Simulation summary

Calculations on SrCa11 in P4/mmm with r²SCAN yield a lattice constant a of 5.631 Å and a unit-cell edge length c of 16.78 Å.

With LDA, we obtain for a neutral silver vacancy (VAg) (site 1 of 2) in Ag₂CuSiS₄ in I4̄, No. 82 (pure-element reservoirs, 32-atom supercell) (remark: doubtful: it includes the strain energy of another functional's geometry) an E_form of 1.25 eV.